{"formula": "KAg2SbS3", "sg": "P-1", "xc": "r2SCAN0", "ΔE_f [eV per atom]": -0.61}
{"formula": "orthorhombic osmium diboride", "sg": "Pmmn", "xc": "r2SCAN+D3", "ΔE_f [eV per atom]": -0.24}